{"formula": "non-crystalline HfO₂ with 6.7 surface OH groups per square nanometer", "case": "reaction O-H* + Hf(NEtMe)4 → O-Hf(NEtMe)3* + HNEtMe (Hf(NEtMe)4 = tetrakis(ethylmethylamido)hafnium), 1.19 nm² cell", "xc": "optB88-vdW//r²SCAN+rVV10", "remark": "r2SCAN+rVV10 missed its lab check on barriers; crowded by its periodic images; includes a rearrangement of the surface; one patch of a glass that a learned potential made", "activation barrier (from the adsorbed state) [eV]": 0.05}
{"formula": "Mo(110) (clean surface)", "case": "reaction C3H9Si* → CH3* + C2H6Si* at a full inhibitor layer of (diethylamino)trimethylsilane (bound by SiMe3(NEt2) → C4H10N* + SiC3H9*; 1.3 per nm²), 1.54 nm² cell", "xc": "optB88-vdW//r²SCAN+rVV10", "remark": "r2SCAN+rVV10 missed its lab check on layers' densities and losses", "activation barrier [eV]": 0.48}
{"formula": "hydroxylated monoclinic ZrO2(-111), with 4.5 bridging OH per nm², carrying the product of O-H* + Mo(MeCp)(CO)2(NO) → O-Mo(CO)2(NO)* + MeCpH", "case": "reaction Mo(CO)2(NO)* + H2 → MoH(CO)2(NO)* + H* (with that H on an atom that held the fragment), 1.33 nm² cell", "xc": "HSE06-D3(BJ)//r²SCAN+rVV10", "remark": "not checked against measurements; the reference surface relaxed to a lower form", "activation barrier (from the adsorbed state) [eV]": 0.42, "transition-state energy (relative to the separated reactants) [eV]": 0.32, "reaction energy (from the separated reactants to the adsorbed products) [eV]": -1.13}
{"formula": "non-crystalline SiO₂ with 4.1 surface OH groups per square nanometer", "case": "reaction C4H7O2* + H2 → nPrCOOH + H* at a full inhibitor layer of butanoic acid (bound by nPrCOOH + OH* → C4H7O2* + H2O; 3.4 per nm²), 1.45 nm² cell", "xc": "optB88-vdW//r²SCAN+rVV10", "remark": "r2SCAN+rVV10 missed its lab check on layers' densities and losses; a lower path may exist; one patch of a glass that a learned potential made; the saddle covers only part of the step; the slab has a lower form", "activation barrier (from the adsorbed state) [eV]": 1.61, "transition-state energy (relative to the separated reactants) [eV]": 1.44}
{"formula": "TiN(100) (clean surface)", "case": "reaction [C2H5O]* + Ru(chd)(CO)3 → [C2H5O]Ru(chd)(CO)2* + CO (Ru(chd)(CO)3 = tricarbonyl(1,3-cyclohexadiene)ruthenium) at a full inhibitor layer of ethanol (bound by EtOH → C2H5O* + ½ H2; 6.7 per nm²), 1.78 nm² cell", "xc": "r²SCAN+rVV10", "remark": "not checked against measurements; from a constrained structure, not a true saddle; its electronic state is in doubt", "activation barrier (from the adsorbed state) [eV]": 5.63}
{"formula": "β-Si3N4(0001) with 6.0 OH and 6.0 NH per nm², carrying the product of O-H* + Ru(EtCp)(NC4H4) → O-Ru(EtCp)* + pyrrole", "case": "reaction Ru(EtCp)* + H2 → RuH* + EtCpH, 1.50 nm² cell", "xc": "HSE06-D3(BJ)//r²SCAN+rVV10", "remark": "not checked against measurements; a spin crossing wasn't calculated; the saddle may be that of another motion; the slab has a lower form", "activation barrier (from the adsorbed state) [eV]": 4.50, "transition-state energy (relative to the separated reactants) [eV]": 3.86}
{"formula": "bare W-terminated (0001) WC", "case": "reaction Ru(dmbd)(CO)3 → Ru(dmbd)(CO)2* + CO* (Ru(dmbd)(CO)3 = tricarbonyl(2,3-dimethylbutadiene)ruthenium), 0.88 nm² cell", "xc": "optB88-vdW//r²SCAN+rVV10", "remark": "r2SCAN+rVV10 missed its lab check on barriers; a lower path may exist; other bonds change too", "activation barrier (from the adsorbed state) [eV]": 0.69, "transition-state energy (relative to the separated reactants) [eV]": -4.30}
{"formula": "Ir(111) (clean surface)", "case": "reaction Hf(NMe2)4 → C8H23HfN4* + H* (by C-H scission; Hf(NMe2)4 = tetrakis(dimethylamido)hafnium), 1.02 nm² cell", "xc": "r²SCAN+rVV10", "remark": "this method missed its lab check on barriers; crowded by its periodic images", "activation barrier (from the adsorbed state) [eV]": 0.63, "transition-state energy (relative to the separated reactants) [eV]": -3.48}
{"formula": "wz-CoO(0001) with 5.7 bridging OH nm⁻², as a model of the native oxide on cobalt", "case": "reaction RuCpEt(CO)2 → Ru(C5H5)(CO)2* + Et* (RuCpEt(CO)2 = dicarbonyl(cyclopentadienyl)(ethyl)ruthenium), 1.40 nm² cell", "xc": "rev-vdW-DF2//r²SCAN+rVV10", "remark": "r2SCAN+rVV10 missed its lab check on barriers; a lower path may exist; the saddle may be that of another motion; this method nearly closes the oxide's gap", "activation barrier (from the adsorbed state) [eV]": 1.46, "transition-state energy (relative to the separated reactants) [eV]": 0.93}
{"formula": "Cu₂O(100) with 5.6 bridging OH/nm² standing in for copper's native oxide, carrying the product of the reaction O-H* + MoOCl₄ → O-MoOCl₃* + HCl", "case": "reaction MoOCl3* + H2 → MoHCl3(OH)*, 1.43 nm² cell", "xc": "HSE06-D3(BJ)//r²SCAN+rVV10", "remark": "not checked against measurements; its electronic state is in doubt; the precursor's own reaction is doubtful", "activation barrier (from the adsorbed state) [eV]": 1.76, "transition-state energy (relative to the separated reactants) [eV]": 1.64, "reaction energy (from the separated reactants to the adsorbed products) [eV]": 0.67}
{"formula": "Si(100)-(2×1):Cl with one Cl per dimer atom", "case": "reaction RuCp2 → Ru(C5H5)* + C5H5* (opening one of the surface's Si-Si bonds; RuCp2 = bis(cyclopentadienyl)ruthenium), 1.18 nm² cell", "xc": "HSE06-D3(BJ)//r²SCAN+rVV10", "remark": "r2SCAN+rVV10 missed its lab check on barriers", "activation barrier (from the adsorbed state) [eV]": 3.66, "transition-state energy (relative to the separated reactants) [eV]": 3.08}
{"formula": "amorphous MoO3 with 4.1 OH per nm² (a model of molybdenum's native oxide), carrying the product of O-H* + Mo(NtBu)2(NMe2)2 → O-Mo(NtBu)2(NMe2)* + HNMe2", "case": "reaction Mo(NtBu)2(NMe2)* + H2 → MoH(NtBu)(NHtBu)(NMe2)*, 1.46 nm² cell", "xc": "rev-vdW-DF2//r²SCAN+rVV10", "remark": "not checked against measurements; from a constrained structure, not a true saddle; one patch of a glass that a learned potential made", "activation barrier (from the adsorbed state) [eV]": 1.27, "transition-state energy (relative to the separated reactants) [eV]": 1.17}
{"formula": "Co(0001) (clean surface)", "case": "reaction [C6H17N2Si]* + Ru(EtCp)2 → EtCp* + [C6H17N2Si]Ru(EtCp)* (Ru(EtCp)2 = bis(ethylcyclopentadienyl)ruthenium) at a full inhibitor layer of bis(dimethylamino)dimethylsilane (bound by SiMe2(NMe2)2 → SiC6H17N2* + ½ H2; 0.7 per nm²), 1.47 nm² cell", "xc": "optB88-vdW//r²SCAN+rVV10", "remark": "not checked against measurements; from a constrained structure, not a true saddle", "activation barrier (from the adsorbed state) [eV]": 2.40}
{"formula": "amorphous TiO2 with 4.1 OH per nm², carrying the product of O-H* + Ru(PhEt)(Et-chd) → O-Ru(PhEt)(Et-chd·H)*", "case": "reaction Ru(PhEt)(Et-chd·H)* + H2 → Ru(Et-chd·H)(H2)* + PhEt (with the co-reactant's H-H bond parted), 1.46 nm² cell", "xc": "rev-vdW-DF2//r²SCAN+rVV10", "remark": "not checked against measurements; a lower path may exist; an approximate top, which may be no true saddle; one patch of a glass that a learned potential made; the precursor's own reaction is doubtful", "activation barrier (from the adsorbed state) [eV]": 1.30, "transition-state energy (relative to the separated reactants) [eV]": 1.20}
{"formula": "AlN(0001), with NH2 on three in four of the top Al atoms and NH3 on the rest, carrying the product of Mo(MeCp)(CO)2(NO) → Mo(MeCp)(CO)(NO)* + CO", "case": "reaction Mo(MeCp)(CO)(NO)* + H2 → Mo(MeCp)(CO)(NO)(H2) (which leaves the surface), 1.00 nm² cell", "xc": "r²SCAN+rVV10", "remark": "not checked against measurements; the polar slab has an unscreened field", "activation barrier (from the adsorbed state) [eV]": 0.85, "transition-state energy (relative to the separated reactants) [eV]": 0.75, "reaction energy (from the separated reactants to the adsorbed products) [eV]": -0.02, "reaction energy (from the separated reactants to the separated products) [eV]": 0.58, "desorption energy of the gaseous product [eV]": 0.59}
{"formula": "bare Pt(111)", "case": "reaction Hf(MeCp)2Me(OMe) → Hf(MeCp)2(OMe)* + Me* (Hf(MeCp)2Me(OMe) = methoxo(methyl)bis(methylcyclopentadienyl)hafnium), 1.07 nm² cell", "xc": "optB88-vdW//r²SCAN+rVV10", "remark": "r2SCAN+rVV10 missed its lab check on barriers; a higher saddle may lie on the way; an approximate top, which may be no true saddle; its electronic state is in doubt; the saddle may be that of another motion", "activation barrier (from the adsorbed state) [eV]": 0.26, "transition-state energy (relative to the separated reactants) [eV]": -1.64}
{"formula": "Cu(111) (clean surface)", "case": "reaction Ru(PhEt)(Et-chd) → Ru(Et-chd)* + PhEt* (Ru(PhEt)(Et-chd) = (1-ethyl-1,4-cyclohexadiene)(ethylbenzene)ruthenium), 1.48 nm² cell", "xc": "optB88-vdW//r²SCAN+rVV10", "remark": "r2SCAN+rVV10 missed its lab check on barriers; the saddle may be that of another motion", "activation barrier (from the adsorbed state) [eV]": 0.78, "transition-state energy (relative to the separated reactants) [eV]": -0.33}
{"formula": "Si0.5Ge0.5(100), with OH on each dimer's Si and H on its Ge, on alternate sides of the row", "case": "reaction O-H* + Ru(EtCp)2 → O-Ru(EtCp)* + EtCpH (Ru(EtCp)2 = bis(ethylcyclopentadienyl)ruthenium), 1.22 nm² cell", "xc": "optB88-vdW//r²SCAN+rVV10", "remark": "r2SCAN+rVV10 missed its lab check on barriers; one random arrangement of the alloy", "activation barrier (from the adsorbed state) [eV]": 1.87, "transition-state energy (relative to the separated reactants) [eV]": 0.73}
{"formula": "non-crystalline InGaZnO₄ with 6.9 surface OH groups per square nanometer", "case": "reaction O-H* + Hf(NEtMe)4 → O-Hf(NEtMe)3* + HNEtMe (Hf(NEtMe)4 = tetrakis(ethylmethylamido)hafnium), 2.33 nm² cell", "xc": "HSE06-D3(BJ)//r²SCAN+rVV10", "remark": "r2SCAN+rVV10 missed its lab check on barriers; includes a rearrangement of the surface; one patch of a glass that a learned potential made; other bonds change too; the adsorbed molecule has a nearly broken bond; the slab has a lower form", "activation barrier (from the adsorbed state) [eV]": 0.11}
{"formula": "Ru(0001) (clean surface)", "case": "reaction Cu(hfac)2 → Cu(hfac)* + hfac* (Cu(hfac)2 = bis(hexafluoroacetylacetonato)copper), 1.57 nm² cell", "xc": "optB88-vdW//r²SCAN+rVV10", "remark": "r2SCAN+rVV10 missed its lab check on barriers; a higher saddle may lie on the way; an unconfirmed saddle; crowded by its periodic images; the adsorbed molecule has a nearly broken bond", "activation barrier (from the adsorbed state) [eV]": 0.80}
{"formula": "amorphous Al2O3 with 7.2 OH per nm²", "case": "reaction C5H7O2* + H2O → Hacac + OH* at a full inhibitor layer of acetylacetone (enol) (bound by Hacac + OH* → C5H7O2* + H2O; 3.6 per nm²), 1.11 nm² cell", "xc": "ωB97M-V//r²SCAN+rVV10", "remark": "r2SCAN+rVV10 missed its lab check on layers' densities and losses; one patch of a glass that a learned potential made; the slab has a lower form; the top comes before the co-reactant splits", "activation barrier (from the adsorbed state) [eV]": 1.28, "transition-state energy (relative to the separated reactants) [eV]": 0.46}
{"formula": "bare C54 TiSi₂(001) surface", "case": "reaction C2H5O* + H2 → EtOH + H* at a full inhibitor layer of ethanol (bound by EtOH → C2H5O* + H*; 5.1 per nm²), 1.57 nm² cell", "xc": "rev-vdW-DF2//r²SCAN+rVV10", "remark": "r2SCAN+rVV10 missed its lab check on layers' densities and losses; the reference surface relaxed to a lower form; the slab has a lower form; the surface rearranged as it relaxed", "activation barrier (from the adsorbed state) [eV]": 0.85, "transition-state energy (relative to the separated reactants) [eV]": 0.81}
{"formula": "NiSi(010) (bare, space group Pnma, shortest axis b)", "case": "reaction Hf(NMe2)4 → C8H23HfN4* + H* (by C-H scission; Hf(NMe2)4 = tetrakis(dimethylamido)hafnium) at a full inhibitor layer of butanethiol (bound by BuSH → C4H9S* + H*; 4.4 per nm²), less one molecule per cell,, 1.13 nm² cell", "xc": "optB88-vdW//r²SCAN+rVV10", "remark": "not checked against measurements; crowded by its periodic images; the inhibitors move aside, over an unknown barrier; the reference layer relaxed to a lower form; the slab has a lower form", "activation barrier (from the adsorbed state) [eV]": 1.87}
{"formula": "NiAl(110) (clean surface)", "case": "reaction MoCl5 → MoCl4* + Cl* at a full inhibitor layer of butanethiol (bound by BuSH → C4H9S* + ½ H2; 6.5 per nm²), 0.92 nm² cell", "xc": "r²SCAN+rVV10", "remark": "not checked against measurements; a higher saddle may lie on the way; a surface atom is drawn up, over an unknown barrier; an unconfirmed saddle; the adsorbed precursor is ionized, so this holds only at about one per cell; the inhibitors move aside, over an unknown barrier", "activation barrier (from the adsorbed state) [eV]": 1.87}
{"formula": "amorphous WO3 with 4.1 OH per nm² (a model of tungsten's native oxide), carrying the product of Mo(PhEt)2 → Mo(PhEt)* + PhEt", "case": "reaction Mo(PhEt)* + H2 → MoH(PhEt)* + H* (with that H on an atom that held the fragment), 1.46 nm² cell", "xc": "HSE06-D3(BJ)//r²SCAN+rVV10", "remark": "not checked against measurements; a higher saddle may lie on the way; a lower path may exist; a spin crossing wasn't calculated; one patch of a glass that a learned potential made; the precursor's own reaction is doubtful", "activation barrier (from the adsorbed state) [eV]": 1.14, "transition-state energy (relative to the separated reactants) [eV]": 1.01}
{"formula": "hydroxylated rutile SnO₂(110) with terminal and bridging OH at 4.7 and 4.7 per nm² respectively", "case": "reaction O-H* + MoOCl4 → O-MoCl4(OH)*, 1.29 nm² cell", "xc": "optB88-vdW//r²SCAN+rVV10", "remark": "r2SCAN+rVV10 missed its lab check on barriers; a lower, reacted state exists; includes a surface proton's move; other bonds change too; sensitive to the slab's thickness; the saddle may be that of another motion", "activation barrier (from the adsorbed state) [eV]": 0.77}
{"formula": "Ge(100)-(2×1):H with one H per dimer atom", "case": "reaction Ge-H* + MoO2Cl2 → Ge-(MoO2Cl2·H)*, 1.28 nm² cell", "xc": "HSE06-D3(BJ)//r²SCAN+rVV10", "remark": "r2SCAN+rVV10 missed its lab check on barriers", "activation barrier (from the adsorbed state) [eV]": 0.79, "transition-state energy (relative to the separated reactants) [eV]": 0.12}
{"formula": "W(110) (clean surface)", "case": "reaction C3H4F3S* → C3H4F3* + S* at a full inhibitor layer of CF3C2H4SH (bound by CF3C2H4SH → C3H4SF3* + ½ H2; 6.1 per nm²), 1.48 nm² cell", "xc": "r²SCAN+rVV10", "remark": "this method missed its lab check on layers' densities and losses; the top and products are at different molecules of the layer", "activation barrier [eV]": 0.50}
{"formula": "disordered RuO2 layer on Ru(0001), with 3.8 OH per nm² (a model of ruthenium's native oxide)", "case": "reaction O-H* + HfCpCl3 → O-Hf(C5H5)Cl2* + HCl (HfCpCl3 = trichloro(cyclopentadienyl)hafnium), 1.57 nm² cell", "xc": "optB88-vdW//r²SCAN+rVV10", "remark": "r2SCAN+rVV10 missed its lab check on barriers; a higher saddle may lie on the way; a structure isn't fully relaxed; includes a change of the surface's moments; its electronic state is in doubt; one patch of a glass that a learned potential made; other bonds change too", "activation barrier (from the adsorbed state) [eV]": 1.48}
{"formula": "clean c-TaN(100), distorted", "case": "reaction MoO2Br2 → MoO2Br* + Br*, 1.54 nm² cell", "xc": "rev-vdW-DF2//r²SCAN+rVV10", "remark": "r2SCAN+rVV10 missed its lab check on barriers; a structure isn't fully relaxed; its electronic state is in doubt; other bonds change too; the ideal slab's distortion is peculiar to this cell", "activation barrier (from the adsorbed state) [eV]": 0.48, "transition-state energy (relative to the separated reactants) [eV]": -5.32}